Calculated properties

PET-OMat-S (machine-learned potential) predicts that B2 Cu1 La1 Ru1 (I-4m2, #119) has a formation enthalpy of -0.25 eV per atom.

MACE-MPA-0 (machine-learned potential) gives C1 Hf3 P2 (Immm, #71) a formation enthalpy of -1.10 eV per atom.

rMS-RPBEl gives Sc2NiPd (P4/mmm) a formation enthalpy of -0.70 eV per atom.

RPA@r2SCAN gives Bi1 O2 S1 Y1 (P3m1, #156) (remark: doubtful: it includes the strain energy of another functional's geometry) a formation enthalpy of -2.29 eV per atom.

PBEsol gives Al2 As2 In1 N1 (I-4m2, #119) a formation enthalpy of -0.35 eV per atom.

r2SCAN-L gives C2 N2 Nb1 Zr3 (P-6m2, #187) a formation enthalpy of -1.28 eV per atom.

r2SCAN+SOC gives Y4CS2 (Cmmm) a formation enthalpy of -1.57 eV per atom.

rev-vdW-DF2 predicts that Hf1 Sn1 Ti2 (Pmmm, #47) has a formation enthalpy of -0.19 eV per atom.